{"formula": "Ba3MgTa2O9", "sg": "P-3m1", "case": "F on O's site, site 6i at 0.17 0.83 0.68", "xc": "r2SCAN with HSE06 band edges", "remark": "further charges may be stable", "zero-phonon line for hole capture in charge state 0 [eV]": 4.36, "lattice reorganization energy λ (h⁺ capture, initial q = 0) [eV]": 0.89, "mean phonon energy ħω for hole capture at q = 0 [meV]": 79, "lower bound on the Huang–Rhys factor S for hole capture in charge state 0": 11.2, "classical hole capture barrier (q = 0) [eV]": 3.38, "photoluminescence peak energy for radiative recombination of a valence-band hole with the defect in charge state 0 [eV]": 3.47}
{"formula": "As₃Mg₂PSn₂", "sg": "C2", "case": "arsenic-site vacancy (V_As), Wyckoff position 2a (0, 0.26, 0)", "xc": "r2SCAN+rVV10 with HSE06 band edges", "zero-phonon line for hole capture in charge state -1 [eV]": 0.78, "lattice reorganization energy λ (h⁺ capture, initial q = -1) [eV]": 0.24, "mean phonon energy ħω for hole capture at q = -1 [meV]": 16, "lower bound on the Huang–Rhys factor S for hole capture in charge state -1": 15.1, "classical hole capture barrier (q = -1) [eV]": 0.29, "photoluminescence peak energy for radiative recombination of a valence-band hole with the defect in charge state -1 [eV]": 0.53}